First-principles data

We ran DFT-PBEsol on the (001) surface of BaAg2GeS4 in I222 (15.9 Å thick layer) and found that its theoretical min. direct gap is 0.961 eV.
We ran DFT (LDA) on the neutral H interstitial in Sn3GeSi10 in Cm (42-atom supercell) and found that its DOS within ~0.4 eV of E_F is 0.088 states/eV per atom.
When Ac2MnO2Se2 in P-1 is calculated with hybrid DFT (HSE06), the theoretical largest eigenvalue gap in the neighborhood of the Fermi level is 2.989 eV, the theoretical energy separation between the highest filled and lowest empty states is 2.989 eV and the highest spin magnetic moment among all atomic sites is 4.240 μB.
We ran DFT (r2SCAN) on Pd substituting for Cu (10-fold site) in Ir2Cu3Al5 in C2/m (1 in 12) and found that its energy of substitution is -0.87 eV.